Computed values

When CaMgTi2O6 in R3 is calculated with PET-OMAD-S (machine-learned potential), the bulk modulus is 154 GPa.
We ran rVV10 on HfWS₂Se₂ in C2/m and found that its bulk modulus is 42 GPa.
When ordered Mg₀.₄Cd₀.₆Te in I4̄m2 is calculated with r²SCAN, the bulk modulus is 39 GPa.
When K2NaIBr2 in Immm is calculated with PBEsol, the bulk modulus is 15 GPa.
When Ba3Au2Zn2As4 in P-3m1 is calculated with BLYP, the bulk modulus is 47 GPa.
When Cs₂TeSOF₄ in Cm is calculated with PBEsol, the bulk modulus is 16 GPa.
When B₅N₂P₂As in I4̄m2 is calculated with PBEsol, the bulk modulus is 205 GPa.
When AgGa3As2Te2 in P-4m2 is calculated with PET-OMAD-S (machine-learned potential), the bulk modulus is 54 GPa.
When Sr₂ZnAl₇ intermetallic in P4̄m2 is calculated with SevenNet-0 (machine-learned potential), the bulk modulus is 50 GPa.
When Ti₃Rh₂Pd intermetallic in P4/mmm is calculated with PBEsol, the bulk modulus is 194 GPa.
We ran PBEsol on ordered BaS₀.₂₅Se₀.₇₅ in Pmmm and found that its bulk modulus is 42 GPa.
When cobalt palladium nickel nitride (CoPdNi₂N) in P4/mmm is calculated with PBEsol, the bulk modulus is 239 GPa.
We ran PET-MAD-S 1.6 (machine-learned potential) on strontium lutetium silver selenide (SrLuAgSe₃) in C2/m and found that its bulk modulus is 54 GPa.
When W₃Fe intermetallic in R3̄m is calculated with PBEsol, the bulk modulus is 287 GPa.
We ran PBEsol on BeCd₅Se₂Te₄ in P3m1 and found that its bulk modulus is 46 GPa.
When calcium copper bismuth arsenide (Ca₂Cu₂BiAs) in P6̄m2 is calculated with PET-OMAD-S (machine-learned potential), the bulk modulus is 55 GPa.